According to r2SCAN, Zn4MgTe5 (space group P3m1, #156) has a ρ of 5.19 g/cm^3, a decomposition energy (negative if stable) of 17 meV atom⁻¹ and an atomization energy per atom of 2.54 eV atom⁻¹.

According to r2SCAN, NdP3O9 (space group C2221) has a ρ of 3.61 g/cm^3 and a decomposition energy (negative if stable) of -12 meV atom⁻¹.

At the r2SCAN level, Be15Cu8Ta6 (space group Fm-3m, #225) shows a ρ of 9.22 g/cm^3, a decomposition energy (negative if stable) of -45 meV atom⁻¹, an atomization energy per atom of 4.92 eV atom⁻¹ and a N(EF) of 0.19 per eV per atom.

At the r2SCAN+rVV10 level, In2ZnTeS3 (space group P2/m, #10) shows a ρ of 4.85 g/cm^3, a decomposition energy (negative if stable) of 44 meV atom⁻¹ and an atomization energy per atom of 3.38 eV atom⁻¹.

According to r2SCAN, orthorhombic VInO4 has a ρ of 4.69 g/cm^3, a decomposition energy (negative if stable) of -44 meV atom⁻¹ and an atomization energy per atom of 5.35 eV atom⁻¹. As measured, VInO4 (phase not stated) has a density of 4.61 g/cm³ (crystalline phase).

At the r2SCAN level, Au2YSi2 (space group I4/mmm, #139) shows a ρ of 9.74 g/cm^3, a decomposition energy (negative if stable) of 7 meV atom⁻¹, an atomization energy per atom of 4.66 eV atom⁻¹ and a N(EF) of 0.23 per eV per atom.

According to r2SCAN+U, MnVO4 (space group Cmcm) has a ρ of 3.92 g/cm^3 and a decomposition energy (negative if stable) of 19 meV atom⁻¹.

At the r2SCAN level, Nb2ScC3 (space group Pnma, #62) shows a ρ of 6.42 g/cm^3, a decomposition energy (negative if stable) of 0 meV atom⁻¹, an atomization energy per atom of 7.36 eV atom⁻¹ and a N(EF) of 0.24 per eV per atom.

At the r2SCAN+rVV10 level, Ba2ZrS4 (space group P42/ncm) shows a ρ of 4.23 g/cm^3, a decomposition energy (negative if stable) of -2 meV atom⁻¹ and an atomization energy per atom of 5.50 eV atom⁻¹.

According to HSE06+D3, Ho2GeBr2 (space group R-3m, #166) has a ρ of 6.89 g/cm^3 and a decomposition energy (negative if stable) of -36 meV atom⁻¹.

According to r2SCAN, stannite SnZnCu2S4 has a ρ of 4.60 g/cm^3, a decomposition energy (negative if stable) of 5 meV atom⁻¹ and an atomization energy per atom of 3.61 eV atom⁻¹. Measurements on SnZnCu2S4 (I-42m) find a density of 4.567 g/cm³ (kesterite, powder, X-ray density, X-ray diffraction).

At the r2SCAN level, MnCuO2 (space group C2/m, #12) shows a ρ of 5.46 g/cm^3, a decomposition energy (negative if stable) of -3 meV atom⁻¹ and an atomization energy per atom of 4.72 eV atom⁻¹. As measured, MnCuO2 (C2/m) has a density of 5.3 g/cm³ (crednerite).

At the r2SCAN level, SnNa2S3 (space group Cmc21, #36) shows a ρ of 2.67 g/cm^3, a decomposition energy (negative if stable) of 45 meV atom⁻¹ and an atomization energy per atom of 3.37 eV atom⁻¹. When SnNa2S3 (α (low-temperature), monoclinic, C2/c) is measured, the density is 3.43 g/cm³ (calculated from X-ray cell).

At the r2SCAN level, PtPuP (space group P63/mmc, #194) shows a ρ of 13.15 g/cm^3, a decomposition energy (negative if stable) of 24 meV atom⁻¹, an atomization energy per atom of 5.41 eV atom⁻¹ and a N(EF) of 0.27 per eV per atom.

According to r2SCAN, NbO2F (space group Cc) has a ρ of 4.03 g/cm^3, a decomposition energy (negative if stable) of 37 meV atom⁻¹ and an atomization energy per atom of 6.31 eV atom⁻¹. As measured, NbO2F (Pm-3m) has a density of 4 g/cm³.

At the r2SCAN level, BaMgSi (space group P4/nmm) shows a ρ of 3.71 g/cm^3, a decomposition energy (negative if stable) of -98 meV atom⁻¹, an atomization energy per atom of 3.28 eV atom⁻¹ and a N(EF) of 0.08 per eV per atom. Measurements on BaMgSi (P4/nmm) find a density of 3.81 g/cm³ (anti-PbFCl type, directly measured density).

According to r2SCAN, YNa3Si6O15 (space group C2/m, #12) has a ρ of 2.82 g/cm^3, a decomposition energy (negative if stable) of -10 meV atom⁻¹ and an atomization energy per atom of 6.10 eV atom⁻¹.

According to r2SCAN+rVV10, Si8Te7S (space group R3m) has a ρ of 4.92 g/cm^3, a decomposition energy (negative if stable) of 363 meV atom⁻¹ and an atomization energy per atom of 3.47 eV atom⁻¹.

According to r2SCAN, PuIn3 (space group Pm-3m) has a ρ of 9.72 g/cm^3, a decomposition energy (negative if stable) of -66 meV atom⁻¹, an atomization energy per atom of 3.04 eV atom⁻¹ and a N(EF) of 0.69 per eV per atom. As measured, PuIn3 (Pm-3m) has a density of 9.9 g/cm³ (partially ordered AuCu3 type, X-ray).

According to r2SCAN+rVV10, InAgSeS (space group I212121, #24) has a ρ of 5.37 g/cm^3, a decomposition energy (negative if stable) of 5 meV atom⁻¹ and an atomization energy per atom of 3.41 eV atom⁻¹.

According to r2SCAN+U+rVV10, Na2SO3 (space group P-3, #147) has a ρ of 2.74 g/cm^3 and a decomposition energy (negative if stable) of 64 meV atom⁻¹. In experiments on Na2SO3 (P-3), the density is 2.63 g/cm³ (printed as specific gravity).

At the r2SCAN level, Ti6Al2C (space group Fm-3m) shows a ρ of 4.21 g/cm^3, a decomposition energy (negative if stable) of 48 meV atom⁻¹, an atomization energy per atom of 5.22 eV atom⁻¹ and a N(EF) of 1.16 per eV per atom.

According to optB86b-vdW, S (space group P3221, #154) has a ρ of 2.26 g/cm^3 and a decomposition energy (negative if stable) of 17 meV atom⁻¹. Measurements on S (S8 molecular solid, Fddd) find a density of 2.07 g/cm³ (298 K).

According to r2SCAN+rVV10, Sn4SiSe6 (space group Cc, #9) has a ρ of 4.98 g/cm^3, a decomposition energy (negative if stable) of 114 meV atom⁻¹ and an atomization energy per atom of 3.54 eV atom⁻¹.